At the B2GP-PLYP-D3(BJ)//ωB97X-D3(BJ) level, the electron-induced heterolytic cleavage PtBr(CO) → Pt(CO)⁺ + Br⁻ in the gas phase (remark: not checked against measurements) shows a thermochemical threshold energy at 0 K of 8.63 eV.
According to ωB97M-V//ωB97X-D3(BJ), the gas-phase electron-impact dissociative ionization e + FeH(CO)$_{4}$ → Fe(CO)$_{4}$⁺ + H + 2e (remark: not checked against measurements; a ground state's spin is unsure) has a thermochemical threshold energy at 0 K of 9.53 eV.
According to r2SCAN-D4//ωB97X-D3(BJ), the gas-phase dissociative ionization e⁻ + GeF4(SMe2) → GeF4⁺ + Me2S + 2 e⁻ (remark: not checked against measurements) has a thermochemical threshold energy at 0 K of 14.88 eV.
According to B2GP-PLYP-D3(BJ)//ωB97X-D3(BJ), the gas-phase dissociative ionization e⁻ + Et2S2 → CH3CHSSCH2CH3⁺ + H + 2 e⁻ (parent molecule: diethyl disulfide) (remark: not checked against measurements) has a thermochemical threshold energy at 0 K of 10.30 eV.
At the B2GP-PLYP-D3(BJ)//ωB97X-D3(BJ) level, the gas-phase ion-pair formation e⁻ + HfPhCl3 → HfCl3⁺ + Ph⁻ + e⁻ (remark: not checked against measurements) shows a thermochemical threshold energy at 0 K of 10.68 eV.
According to r2SCAN-D4//ωB97X-D3(BJ), the gas-phase dissociative ionization e⁻ + AsMe2(SMe) → AsMe(SMe)⁺ + CH3 + 2 e⁻ (remark: not checked against measurements) has a thermochemical threshold energy at 0 K of 9.47 eV.
At the CCSD(T)//ωB97X-D3(BJ) level, dissociative ionization of gaseous ZrO(OH)$_{2}$ into Zr(OH)$_{2}$ + O⁺ + 2 e⁻ by electron impact (remark: not checked against measurements; a ground state's spin is unsure) shows a thermochemical threshold energy at 0 K of 21.10 eV.
At the r2SCAN-D4//ωB97X-D3(BJ) level, the gas-phase dissociative electron attachment e⁻ + GeCl3(OMe) → GeCl3⁻ + OCH3 (remark: not checked against measurements) shows a thermochemical threshold energy at 0 K of -0.37 eV.
According to ωB97M-V//ωB97X-D3(BJ), the gas-phase ion-pair formation e⁻ + Te(NMe2)2 → Te(NMe2)⁺ + NMe2⁻ + e⁻ (remark: not checked against measurements; spin-contaminated) has a thermochemical threshold energy at 0 K of 8.78 eV.
According to ωB97M-V//ωB97X-D3(BJ), the gas-phase dissociative ionization e⁻ + Ru(acac)2 → Ru(acac) + acac⁺ (rearranged) + 2 e⁻ (acac: acetylacetonato) (remark: not checked against measurements; a ground state's spin is unsure) has a thermochemical threshold energy at 0 K of 12.71 eV.
According to PBE0-D3(BJ)//ωB97X-D3(BJ), the gas-phase dissociative electron attachment e⁻ + SiH3(NsBu2) → SiH2(NsBu2)⁻ + H (remark: not checked against measurements) has a thermochemical threshold energy at 0 K of 2.48 eV.
According to CCSD(T)//ωB97X-D3(BJ), the gas-phase dissociative ionization e⁻ + Bi(OMe)3 → Bi(OMe)2 + OCH3⁺ (rearranged) + 2 e⁻ (remark: not checked against measurements) has a thermochemical threshold energy at 0 K of 10.00 eV.
According to PBE0-D3(BJ)//ωB97X-D3(BJ), the gas-phase electron-impact dissociative ionization e + NbBr$_{4}$ → NbBr$_{3}$⁺ + Br + 2e (remark: not checked against measurements) has a thermochemical threshold energy at 0 K of 11.27 eV.
At the r2SCAN-D4//ωB97X-D3(BJ) level, the gas-phase dissociative electron attachment e⁻ + SiH3(iPr-amd) → SiH3⁻ + iPr-amd (iPr-amd: N,N'-diisopropylacetamidinato) (remark: not checked against measurements) shows a thermochemical threshold energy at 0 K of 2.26 eV.
According to r2SCAN-D4//ωB97X-D3(BJ), the gas-phase dissociative ionization e⁻ + SiMe2(NEt2) → SiMe(NEt2)⁺ + CH3 + 2 e⁻ (remark: not checked against measurements) has a thermochemical threshold energy at 0 K of 9.21 eV.
At the PBE0-D3(BJ)//ωB97X-D3(BJ) level, the gas-phase dissociative ionization e⁻ + AgCl(CO) → Ag(CO)⁺ + Cl + 2 e⁻ (remark: not checked against measurements) shows a thermochemical threshold energy at 0 K of 10.77 eV.